Formula  Symmetry  System  Method  Remark  Result
MgO  Fm-3m  Hf on Mg's site  DD-RSH-CAM  a further charge may be stable  upper limit of the stable charge-state range 2 e; lowest stable charge state 0.00 e
gas-phase reaction BH2N(CH3)2 → BH2NCH3 + CH3  -  -  r2SCAN-D4//PBE0-D3(BJ)  not checked against measurements  reaction enthalpy at 298 K 327.3 kJ mol⁻¹
CH3C(ads) → CH3(ads) + C(ads) on Mo(111)  -  -  RPBE//rev-vdW-DF2  -  activation energy from the adsorbed reactant 0.97 eV
amorphous-phase GaF3  -  reaction Ga* + F* + CH4(g) → Ga(CH3)* + HF(g) at a top Ga atom (originally bonded to 5 F), 1.39 nm² cell  r2SCAN+rVV10  not checked against measurements; one site of one small amorphous model  reaction energy of ligand uptake 0.43 eV
Al(N(CH3)2)3F* → Al(N(CH3)2)3* + F* on the Al-terminated Al3Ta(110) surface  -  -  RPBE//rev-vdW-DF2  -  activation energy from the adsorbed reactant 0.42 eV
hexafluoroacetylacetone (enol) adsorbed on hydroxylated anatase TiO2(001), with 4.7 terminal OH per nm²  -  coverage 0.78 per nm², intact  RPBE-D3//r2SCAN+rVV10  not checked against measurements; the real surface's reconstruction is left out  energy of adsorption, negative when adsorption is favorable -0.69 eV
cubic InAs  F-43m  W interstitial, with the pure elements as reservoirs  r2SCAN+rVV10 with HSE06 band edges  a lower state may be missing; not checked against measurements  formation energy (E_F = E_g/2) 4.49 eV; favoured charge state with the Fermi energy at the middle of the band gap 3 e
Rh(111) substrate with a pseudomorphic Pt coating  -  -  rev-vdW-DF2  the same calculation in r2SCAN+rVV10 missed its lab check on wetting; the program warned about an electronic state  first-layer binding energy per atom with respect to isolated gas-phase atoms (positive if bound) 6.26 eV
Si DB backed by three Si atoms near the Si(001)/HfO2 interface  -  0.6 Å into the Si from interface 1, the upper (001) face of Si against HfO2, total charge 0, reaction: Si• + H2 → Si-H + H  LC-ωPBE + transition-state theory with a kT/h prefactor  one path at one site in one model; the released atom ends up bonded, not free; the same calculation in HSE06 missed its lab check  log10 k_f (k_f in s⁻¹, ZPE-corrected) at 125 °C 1.1; log10 k_f (k_f in s⁻¹, ZPE-corrected) at 400 °C 6.2; decadic logarithm of the ZPVE-corrected rate constant of the reverse reaction in s⁻¹ at 125 °C 5.5; decadic logarithm of the ZPVE-corrected rate constant of the reverse reaction in s⁻¹ at 400 °C 8.7
Al2Y  Fd-3m  0.2 at.% excess Al  RPBE + transition-state theory with r2SCAN vibrations  the same calculation in r2SCAN missed its lab check on diffusion in compounds; a lower path may exist  diffusion activation energy Q of Al for net transport, not tracer diffusion, at 300 °C 2.27 eV; log₁₀(D / cm² s⁻¹) for net Al transport at 100 °C (non-tracer) -33.5; log₁₀(D / cm² s⁻¹) for net Al transport at 300 °C (non-tracer) -24.1; log₁₀(D / cm² s⁻¹) for net Al transport at 400 °C (non-tracer) -20.8
amorphous Si3N4 with 4.3 NH2 and 4.3 NH per nm²  -  reaction [C4H11O3Si]* + Ru(tmm)(CO)3 → [C4H11O3Si]Ru(tmm)(CO)2* + CO (Ru(tmm)(CO)3 = tricarbonyl(trimethylenemethane)ruthenium) at a full inhibitor layer of butyltrihydroxysilane (bound by Si(nBu)(OH)3 + NH2* → SiC4H11O3* + NH3; 3.4 per nm²), 1.16 nm² cell, gas at 10 Pa  transition-state theory on r2SCAN+rVV10  not checked against measurements; its edge-sharing tetrahedra may be unusually reactive; one patch of a glass that a learned potential made; the slab has a lower form; with estimated vibrations  log₁₀ of the net reaction rate per surface site (s⁻¹) at 150 °C, side reactions ignored -19.3; log₁₀ of the net reaction rate per surface site (s⁻¹) at 250 °C, side reactions ignored -15.7; log₁₀ of the net reaction rate per surface site (s⁻¹) at 350 °C, side reactions ignored -13.2
reaction HI* + F* → HF* + I* on Ru(0001) precovered with 11.8 O per nm²  -  1.02 nm² cell  rev-vdW-DF2  not checked against measurements  reaction energy for separately adsorbed reactants and products -1.23 eV
amorphous In-Ga-Zn-O (In:Ga:Zn = 5:1:6)  -  O atom (bonded to 2 In, 1 Ga and 1 Zn; 2.89 Å from the defect) at an O vacancy holding two H (charge +2; as one H on metal and a hydroxyl; the missing O was bonded to 1 In, 1 Ga and 1 Zn; nearest metals Zn at 1.7 Å, Ga at 2.0 Å, In at 2.8 Å, Zn at 3.3 Å and Zn at 3.3 Å)  r²SCAN  such values missed their lab check; a learned potential made the glass  ¹⁷O NMR quadrupolar coupling parameter C_Q 3.24 MHz; EFG tensor asymmetry 0.73
amorphous InGaZnO4 with a low mass density of 5.53 g cm⁻³  -  Ga atom (bonded to 4 O at 1.83 to 1.88 Å), defect-free, quenched sample 4  LAK on r2SCAN geometries  such values missed their lab check; a learned potential made the glass  ⁷¹Ga C_Q 10.0 MHz
gas-phase dissociative ionization e⁻ + AlMe(OH2) → Al(OH2) + CH3⁺ + 2 e⁻  -  -  r2SCAN-D4//ωB97X-D3(BJ)  not checked against measurements; a structure keeps a stray imaginary mode  thermochemical threshold at 0 K 12.93 eV
adlayer of tmeda on Ni/Si-terminated NiSi(010) (axes b < a < c)  -  1.73 nm² cell, tmeda: tetramethylethylenediamine  rev-vdW-DF2  -  work function Φ at 0.6 nm⁻² 3.48 eV; Δq_Bader per adsorbate (mean, negative for electron gain) at 0.6 nm⁻² -0.05 e; work function Φ at 1.2 nm⁻² 2.69 eV; Δq_Bader per adsorbate (mean, negative for electron gain) at 1.2 nm⁻² -0.08 e; work function Φ at 1.7 nm⁻² 2.80 eV; Δq_Bader per adsorbate (mean, negative for electron gain) at 1.7 nm⁻² -0.05 e
amorphous In-Ga-Zn oxide (In:Ga:Zn = 1:2:1)  -  O atom (of a hydroxyl; neighbours Ga at 1.92 Å (which has 4 O), Ga at 1.99 Å (5 O); H at 0.981 Å; 0.98 Å from the defect) at interstitial H (charge +1; as a hydroxyl; nearest metals Ga at 2.4 Å, Ga at 2.4 Å, Ga at 2.7 Å, Ga at 2.8 Å and Ga at 3.2 Å)  r2SCAN ΔSCF  a learned potential made the glass; includes a lasting rearrangement of the glass; without the cell's charged background, about 0.2 eV higher per unit of positive charge  E_B(O 1s) − ⟨E_B(O 1s, defect-free film)⟩ 1.34 eV
interstitial O in amorphous In-Zn oxide (In:Zn = 5:1)  -  at a site where it rests at charge 0 as a peroxide ion, with O bonded to In at 2.12 Å, In at 2.19 Å, and O bonded to In at 2.18 Å, In at 2.42 Å, Fermi level at the conduction band minimum, against ½O2  HSE06 (relaxed in HSE06)  a learned potential made the glass; not checked against measurements, and a related check on crystals missed; one site in one model  formation energy at charge 0 0.75 eV; formation energy at charge -1 0.97 eV
Hf0.5Zr0.5O2:Ge (Pca2₁, Ge on 9.38% of cation sites)  -  stress-free, one quasi-random Zr15Hf14Ge3O64 cell, uniform polarization reversal with oxygen crossing the cation planes, through Pbcm  r2SCAN+rVV10  this method missed its lab check; real films switch at far lower fields  ideal coercive field from the steepest point of the switching energy profile, forward 19.3 MV/cm; intrinsic switching field from the maximum slope of the energy path, backward 19.4 MV/cm
the MnP-type NiSi(010) / 7 atomic planes of N-terminated rock-salt TiN(111) / bcc Mo(110) junction  -  listed from the bottom up, matched at 5:19:20 surface cells, strained by up to 3%, close-packed rows parallel  r²SCAN  an idealized interface; a lower structure may exist  perpendicular distance from the topmost atomic plane of the lower NiSi to the lowest atomic plane of TiN 1.50 Å; minimum Si-N distance at the interface between the lower NiSi and the TiN 1.73 Å; minimum Si-Ti distance at the interface between the lower NiSi and the TiN 2.66 Å; minimum Ni-N distance at the interface between the lower NiSi and the TiN 1.89 Å; minimum Ni-Ti distance at the interface between the lower NiSi and the TiN 2.70 Å
electron-induced loss of a singly charged iodine cation from gas-phase MnI(CO)3 leaving neutral Mn(CO)3 and 2 free electrons  -  -  r2SCAN-D4//ωB97X-D3(BJ)  not checked against measurements; includes a large, rough spin-orbit shift; a ground state's spin is unsure  thermochemical threshold at 0 K 13.48 eV
aqueous Si(OH)3-CH2CH2SiH3 + H3O⁺ acid hydrolysis reaction (Si–C cleavage, cluster model of SiC or SiCO)  -  3 further explicit waters, etchant at 1 mol/L, dissociative path  ωB97M-V/C-PCM//B3LYP-D4  this method missed its lab check; probably too high, as the hydronium must stay beside the bond  Gibbs energy of activation at 25 °C taken as the largest increase from the reactants or any preceding minimum 191.9 kJ mol⁻¹; log10 k (Eyring, per bond, k in s⁻¹, 25 °C, 1 M etchant) -20.8
V_Mo–V_Se divacancy in free-standing monolayer 2H-MoSe2  -  -  HSE  may be a broken-symmetry spin state; such sites, shapes and spins missed their lab check  total spin moment, charge state -2 0.0 μB
adsorbate-free Ir (111) facet  -  Cl atom (in Cl3MoO; bonded to Mo, and to Ir of the surface; Cl-Mo 2.38 Å, Cl-surface Ir 2.42 Å) of reacted MoOCl4 (split into Cl3MoO (on Ir) and Cl (on Ir)), coverage 0.98 per nm²  RPBE ΔSCF on r2SCAN+rVV10 geometries  not checked against measurements; other products may be lower  Cl 2p3/2 core-level shift (CLS) from Cl bound to Mo in gas-phase MoOCl4 after conversion to the vacuum scale by adding the adsorbate-free surface's work function -1.67 eV